DFT results

HSE12s run on Hf4FeSi in P4/mcc, (101) surface, 8.2 Å film finished: work function = 3.9 eV
r²SCAN+SOC run on tetragonal HfTiTaPd in #99, (110)-oriented surface, 11.4 Å thick film finished: work function = 4.1 eV
DFT-LDA run on W5Ir4Ni in P4/mmm, (101) surface, 10.8 Å film finished: work function = 4.8 eV
GGA-PBEsol run on MgScCu2, (10-10) film, about 11 Å thick (on the ordered crystal's own axes), with Ag for the outermost Cu finished: work function = 4.0 eV